Calculated properties

compound, functional, remark, work of separation W_sep [J/m2]
tetragonal CoSn2(110)/cubic K2Pt(111) junction, r2SCAN+rVV10, this method failed a lab check: work of separation, 1.27